Computed values

## Al3 Re5(104) surface (P4/mmm)
r²SCAN results
work function: 4.9 eV

## Fe1 H6 Li4 (R-3c)
r²SCAN+rVV10 results
formation energy: -0.4 eV/atom

## K4 S2 Se1 Zn1 (P2<sub>1</sub>/c)
HSE06 results
volume: 30 Å³/atom

## K1 O8 Re2 Tl1 (P1)
r²SCAN results
density: 5.76 g/cm³
energy above competing phases: 20 meV/atom
cohesive energy: 5.23 eV/atom